DFT results

According to r2SCAN meta-GGA, CsMoF₄ (cesium molybdenum fluoride) in P4/mmm has a calculated density of 4.44 g/cc, an energy relative to the most stable decomposition products of 22 meV/atom and an energy of cohesion of 4.42 eV per atom.
At the r2SCAN meta-GGA level, NaSnN (sodium tin nitride) in P6₃mc shows a calculated density of 4.94 g/cc, an energy relative to the most stable decomposition products of 1 meV/atom and an energy of cohesion of 3.22 eV per atom.
According to r2SCAN meta-GGA, UFeSi₂ (uranium iron silicide) in Cmcm has a calculated density of 8.95 g/cc, an energy relative to the most stable decomposition products of 62 meV/atom, an energy of cohesion of 5.24 eV per atom and a DOS(EF) of 0.79 per eV per atom.
According to DFT (PBE), Be₅Al₃B₄ (beryllium aluminum boride) in P-43m has a calculated density of 2.42 g/cc, an energy of cohesion of 4.52 eV per atom and a DOS(EF) of 0.13 per eV per atom.
At the r²SCAN+U level, chromium(III) vanadate (CrVO₄) in C2/m shows a calculated density of 4.60 g/cc.
According to r2SCAN meta-GGA, Ba₂FeRuO₆ (barium iron ruthenium oxide) in Fm-3m has a calculated density of 6.79 g/cc, an energy relative to the most stable decomposition products of -11 meV/atom and an energy of cohesion of 5.40 eV per atom.
At the r²SCAN+rVV10 level, LiCu₃Tc₂O₆ (lithium copper technetium oxide) in P-1 shows a calculated density of 6.27 g/cc, an energy relative to the most stable decomposition products of 11 meV/atom and an energy of cohesion of 5.04 eV per atom.
According to r2SCAN meta-GGA, AcCmO3 in Pnma has a calculated density of 10.12 g/cc, an energy relative to the most stable decomposition products of 32 meV/atom and an energy of cohesion of 6.68 eV per atom.
According to r2SCAN meta-GGA, Ba2FePtO6 in R-3m has a calculated density of 7.58 g/cc, an energy relative to the most stable decomposition products of 22 meV/atom and an energy of cohesion of 5.13 eV per atom.
At the r2SCAN meta-GGA level, ScZn₂Si₂ (scandium zinc silicide) in I4/mmm (nonmagnetic calculation) shows a calculated density of 4.74 g/cc, an energy of cohesion of 3.48 eV per atom and a DOS(EF) of 0.37 per eV per atom.
At the r2SCAN meta-GGA level, Li₂Fe₅S₈ (lithium iron sulfide) in P2 shows a calculated density of 2.88 g/cc, an energy relative to the most stable decomposition products of 44 meV/atom and an energy of cohesion of 4.04 eV per atom.
According to r2SCAN meta-GGA, LaRh3Si2 in P6/mmm has a calculated density of 8.40 g/cc, an energy of cohesion of 6.01 eV per atom and a DOS(EF) of 0.228 per eV per atom.
At the r2SCAN meta-GGA level, Y₃Pd₂ intermetallic in R-3 shows a calculated density of 6.49 g/cc, an energy relative to the most stable decomposition products of 10 meV/atom, an energy of cohesion of 4.84 eV per atom and a DOS(EF) of 1.04 per eV per atom.
According to r²SCAN+D4, C4O2N4S2 in Pnnm has a calculated density of 1.90 g/cc and an energy relative to the most stable decomposition products of 381 meV/atom.
At the r²SCAN+rVV10 level, cesium hexabromotellurate(IV) (Cs₂TeBr₆) in P-3m1 shows a calculated density of 4.51 g/cc, an energy relative to the most stable decomposition products of 27 meV/atom and an energy of cohesion of 2.66 eV per atom.
At the r²SCAN+rVV10 level, BaAu₂Se₂ (barium gold selenide) in C2/c shows a calculated density of 7.93 g/cc, an energy relative to the most stable decomposition products of 22 meV/atom and an energy of cohesion of 4.02 eV per atom.